1. tetragonal (P42/nmc) Hf0.5Zr0.5O2 with Zn on 3.12% of the cation sites and compensating vacancies on 1.56% of the O sites, clamped to the polar phase's (001) plane at +2% biaxial strain, in its own lowest orientation, one quasi-random Zr16Hf15ZnO63 cell: r²SCAN+rVV10 (remark: this method missed its lab check; the tetragonal cell is distorted, and is tetragonal only on average; linear only in small fields; functionals disagree widely) ε$_r$^S (static, mean) 81.7, static permittivity normal to the film at fixed strain, with its fourfold axis in the film's plane 63.6, minimum principal value of the static relative permittivity tensor at fixed strain 18.9, median principal value of the static relative permittivity tensor, constant strain 59.6, maximum principal static dielectric constant, strain-clamped 166.7